Q: What does r²SCAN give for Ru5Rh (Amm2)?
A: The average Bader volume of Ru is 13.5 Å³ and the average Bader volume of Rh is 13.8 Å³.

Q: What does r²SCAN give for monoclinic AuAg5Se4 (C2/m, no. 12)?
A: The average Bader volume of Ag is 19.1 Å³, the average Bader volume of Au is 21.3 Å³ and the average Bader volume of Se is 24.4 Å³.

Q: What does r²SCAN+U+rVV10 give for hexagonal Cr2Cs3Br9 (P63/mmc, no. 194)?
A: The average Bader volume of Cs is 36.7 Å³, the average Bader volume of Cr is 10.2 Å³ and the average Bader volume of Br is 35.6 Å³.

Task: estimate the r²SCAN result for rhombohedral Mg2SbN (R-3m, no. 166).
Answer: average Bader volume of Mg 5.6 Å³, average Bader volume of Sb 34.8 Å³ and average Bader volume of N 20.7 Å³

Q: What does r²SCAN+U give for NaCu2MnCl6 (C2/c)?
A: The average Bader volume of Na is 8.9 Å³, the average Bader volume of Cu is 13.9 Å³, the average Bader volume of Mn is 11.3 Å³ and the average Bader volume of Cl is 29.1 Å³.

Q: What does r²SCAN give for hexagonal AuCu3 (P63/mmc, no. 194)?
A: The average Bader volume of Cu is 11.2 Å³ and the average Bader volume of Au is 18.3 Å³.

Task: estimate the r²SCAN+rVV10 result for orthorhombic NaB3H8 (Pmmn, no. 59).
Answer: average Bader volume of Na 9.6 Å³, average Bader volume of B 4.9 Å³ and average Bader volume of H 9.6 Å³

Task: estimate the r²SCAN result for orthorhombic Zn10Cu2Y (Fmmm, no. 69).
Answer: average Bader volume of Y 15.7 Å³, average Bader volume of Cu 13.4 Å³ and average Bader volume of Zn 14.8 Å³